heavily Zn-doped Si3Ge (P-4m2) with 6.25% substitution on the Ge sublattice (7.5×10²⁰ cm⁻³), ordered alloy, periodic array of neutral dopants, at the undoped r2SCAN lattice, no spin-orbit coupling; TASK on r2SCAN geometries (remark: not checked against measurements; the band is ill-defined at some k-points; the Fermi level is uncertain); Fermi level below the valence band edge: 0.461 eV; Fermi level below the conduction band edge: 1.047 eV
C-substituted AlP (F-43m, P-site dopant fraction 6.25%, dopant concentration 1.5×10²¹ cm⁻³), periodic array of neutral dopants, at the undoped r2SCAN lattice, no spin-orbit coupling; HSE06 on r2SCAN geometries (remark: not checked against measurements); Fermi level below the valence band edge (undoped host with as many holes in rigid bands): 0.216 eV; density of states at the Fermi level (undoped host with as many holes in rigid bands): 1e+22 per eV per cm³
heavily doped AlAs (F-43m) with 3.12% substitution of As by C ([C] = 6.8×10²⁰ cm⁻³), periodic array of neutral dopants, at the undoped r2SCAN lattice, no spin-orbit coupling; r2SCAN meta-GGA (remark: not checked against measurements); Fermi level below the valence band edge (undoped host with as many holes in jellium): 0.143 eV
Si-substituted AlSb (F-43m, Sb-site dopant fraction 6.25%, dopant concentration 1.1×10²¹ cm⁻³), periodic array of neutral dopants, at the undoped r2SCAN+rVV10 lattice, no spin-orbit coupling; HSE06 on r2SCAN geometries (remark: not checked against measurements); Fermi level below the valence band edge (undoped host with as many holes in jellium): 0.280 eV
heavily doped GaSb (F-43m) with 3.12% substitution of Ga by Mg ([Mg] = 5.5×10²⁰ cm⁻³), periodic array of neutral dopants, at the undoped r2SCAN+rVV10 lattice, no spin-orbit coupling; LAK on r2SCAN geometries (remark: not checked against measurements); Fermi level below the valence band edge (undoped host with as many holes in jellium): 0.254 eV
heavily doped CdTe (F-43m) with 3.12% substitution of Cd by Cu ([Cu] = 4.5×10²⁰ cm⁻³), periodic array of neutral dopants, at the undoped r2SCAN+rVV10 lattice, no spin-orbit coupling; LAK on r2SCAN geometries (remark: not checked against measurements); Fermi level below the valence band edge (undoped host with as many holes in rigid bands): 0.126 eV; density of states at the Fermi level (undoped host with as many holes in rigid bands): 5.5e+21 per eV per cm³
2H-WSe2 (P63/mmc) with V on 12.5% of the W sites (2.0×10²¹ cm⁻³), bulk layered crystal, periodic array of neutral dopants, at the undoped r2SCAN+rVV10 lattice, no spin-orbit coupling; TASK on r2SCAN+rVV10 geometries (remark: not checked against measurements; the sampled k-points may miss some valleys); Fermi level below the valence band edge (undoped host with as many holes in jellium): 0.468 eV
heavily doped CdTe (F-43m) with 1.56% substitution of Te by P ([P] = 2.3×10²⁰ cm⁻³), periodic array of neutral dopants, at the undoped r2SCAN+rVV10 lattice, no spin-orbit coupling; LAK on r2SCAN geometries (remark: not checked against measurements); Fermi level below the valence band edge (undoped host with as many holes in rigid bands): 0.080 eV; density of states at the Fermi level (undoped host with as many holes in rigid bands): 4.3e+21 per eV per cm³
Si-substituted BP (F-43m, P-site dopant fraction 3.12%, dopant concentration 1.3×10²¹ cm⁻³), periodic array of neutral dopants, at the undoped r2SCAN lattice, no spin-orbit coupling; LAK on r2SCAN geometries (remark: not checked against measurements); Fermi level below the valence band edge: 0.334 eV; Fermi level below the conduction band edge: 2.003 eV
N-doped HfS2 (P3̅m1), 5.56% N_S, 1.7×10²¹ cm⁻³, bulk layered crystal, periodic array of neutral dopants, at the undoped r2SCAN+rVV10 lattice, no spin-orbit coupling; LAK on r2SCAN+rVV10 geometries (remark: not checked against measurements); Fermi level below the valence band edge: 0.237 eV; Fermi level below the conduction band edge: 2.117 eV
C-substituted AlAs (F-43m, As-site dopant fraction 6.25%, dopant concentration 1.4×10²¹ cm⁻³), periodic array of neutral dopants, at the undoped r2SCAN lattice, no spin-orbit coupling; LAK on r2SCAN geometries (remark: not checked against measurements); Fermi level below the valence band edge: 0.205 eV; Fermi level below the conduction band edge: 2.288 eV
InAlP2 (P-4m2) containing 1.4×10²¹ Be atoms/cm³ in place of 12.5% of the In atoms, ordered alloy, periodic array of neutral dopants, at the undoped r2SCAN lattice, no spin-orbit coupling; LAK on r2SCAN geometries (remark: not checked against measurements); Fermi level below the valence band edge: 0.266 eV; Fermi level below the conduction band edge: 2.603 eV